How well do first-principles methods describe K2ThO3 (C2/c)?

Density. Calculations give 5.42 g/cm³ with r2SCAN+rVV10 and 5.33 g/cm³ with r²SCAN. Experiment gives 5.4 g/cm³ (monoclinic, Li2TiO3 type, experimental density).